We ran HSE06 on a Zn dopant on a Cu site (ZnCu) (site 1 of 3) in AgCu3Al6 (space group P3m1) (1 out of 12) and found that its substitution energy is 1.12 eV.
When the Li2ZnSi(0001) surface (space group P63/mmc) (d_slab = 8.1 Å) is calculated with MS-PBEl (remark: doubtful), the work function φ is 2.08 eV.